Crystal & Symmetry & Method & Result \\
\hline
GaTeS$_{3}$ & P2$_{1}$/c & r²SCAN+rVV10 & energy above hull 53 meV/atom; cohesive energy 3.31 eV/atom; density 3.88 g/cm³; formation energy with spin-orbit coupling -0.351 eV/atom \\
W2AlB2 & P4/mbm & r²SCAN & mean Bader charge (W) 0.17 e; mean Bader charge (Al) 2.25 e; mean Bader charge (B) -1.30 e \\
PbInNpBr6 & P-31c & r²SCAN+U & volume 39.5 Å³/atom \\
Y-Nb-Sn compound YNb$_{6}$Sn$_{6}$ & P6/mmm & r²SCAN & mean Bader charge (Y) 1.60 e; mean Bader charge (Nb) 0.48 e; mean Bader charge (Sn) -0.75 e \\
Mn-Pt compound Mn$_{3}$Pt$_{7}$ & C2/m & r²SCAN & states at Fermi level with spin-orbit coupling 0.68 per eV per atom; cohesive energy with spin-orbit coupling 5.09 eV/atom \\
Ce$_{2}$SbON & I-4m2 & HSE & calculated band gap 0.30 eV \\
AgTi2(AsO4)3 & R-3c & r²SCAN & volume 14.3 Å³/atom \\
gold tin germanide (Au$_{5}$Sn$_{2}$Ge$_{2}$) & C2/m & r²SCAN & mean Bader charge (Au) -0.51 e; mean Bader charge (Sn) 0.74 e; mean Bader charge (Ge) 0.53 e \\